Calculated properties

compound & symmetry & method & hole mass (at 10° from the normal to the bc plane) [m_e] & hole mass (along b) [m_e] & hole mass (at 10° from c) [m_e] \\
\hline
P2S5 & C2/c & r2SCAN+rVV10 & 1.1 & 2.2 & 4.7 \\